Calculated properties

In2Al3P2As3 (space group C2), (100) surface, 18.2 Å film
functional: HSE
surface energy γ: 1.06 J m-2